First-principles data

When gaseous BMe2(iBu) is calculated with PBE0-D3(BJ), the shortest B-C distance (centre to ligand) is 1.568 Å, the longest B-C distance (centre to ligand) is 1.571 Å, the intrinsic atomic orbital charge on the central B is 0.39 e and the Bader charge on the central B is 2.00 e.

We ran ωB97X-D3(BJ) on gaseous B(allyl)Cl2 (name: (allyl)dichloroborane) and found that its shortest B-C distance (center to ligand) is 1.566 Å, its longest B-C distance (center to ligand) is 3.660 Å, its B-Cl distance (center to ligand) is 1.748 Å, its Cl-B-Cl angle is 118 degrees, its smallest Cl-B-allyl angle is 100 degrees and its largest Cl-B-allyl angle is 140 degrees.